Calculated properties

At the HSE06 level, a Si dangling bond (backed by three O) with Sb in place of the Si near the interface of nitrided SiO2 on Si(001) (5.9 Å into the amorphous SiO2 from interface 1) (remark: one site in one model; not checked against measurements) shows a passivation reaction energy (negative if exothermic) exchanging atoms with rhombohedral Sb and Si (Fermi level at mid-gap of Si) of 1.71 eV.
According to HSE06, a Si dangling bond (backed by two Si and one Ge) with Sb in place of the Si near the interface of SiO2 on Si0.5Ge0.5(001) strained to Si (0.8 Å from interface 2 on the Si0.5Ge0.5 side) (remark: one site in one model; not checked against measurements) has a passivation reaction energy (negative if exothermic) exchanging atoms with rhombohedral Sb and Si (Fermi level at mid-gap of Si0.5Ge0.5) of -1.06 eV.